Calculated properties

ωB97M-V/SMD//B3LYP-D4 gives the second intermediate in the aqueous cleavage of the Ge-Ge bond of Ge(OGeH3)(GeH3)2-GeH3 (a cluster model of germanium under its native oxide) by water (3 further explicit waters, in pure water, associative path; at this point: with the bond broken and a new group on the center) an intrinsic atomic orbital charge on the central Ge of 0.89 e and an intrinsic atomic orbital charge on the leaving Ge of -0.33 e.
optB88-vdW//rev-vdW-DF2 gives chlorine transfer to the surface (MoCl<sub>5</sub>* → MoCl<sub>4</sub>* + Cl*) on Si-terminated Mo<sub>3</sub>Si(110) with an initial Si adatom density of 8.9 nm⁻² (supercell area of 1.35 nm²) (remark: this method puts whole depositions too far uphill; it may split as it lands) a reaction energy (each species adsorbed separately) of -0.33 eV.
binary-encounter-Bethe (BEB) theory on G0W0 levels//ωB97X-D3(BJ) gives gaseous P(SiH3) (name: (silyl)phosphorus) (remark: this method missed its lab check) a peak total electron-impact ionization cross section of 8.76 Å².
LAK on r2SCAN geometries gives an H on metal at an O vacancy holding two H (charge 0) in amorphous In-Ga-Zn oxide (In:Ga:Zn = 3:1:2) (remark: such values missed their lab check, which had only other elements; a learned potential made the glass; some sites include a lasting rearrangement of the glass) a size of the quadrupole coupling C_Q of ²H (mean over 16 sites) of 0.060 MHz, a size of the quadrupole coupling C_Q of ²H (lowest of 16 sites) of 0.026 MHz, a size of the quadrupole coupling C_Q of ²H (highest of 16 sites) of 0.091 MHz, a scatter (1σ) of the size of the quadrupole coupling C_Q of ²H (over 16 sites) of 0.016 MHz, a size of the quadrupole coupling C_Q of ²H (mean over the 6 sites where it's bonded to 2 In) of 0.057 MHz and a size of the quadrupole coupling C_Q of ²H (mean over the 3 sites where it's bonded to 1 In and 1 Zn) of 0.070 MHz.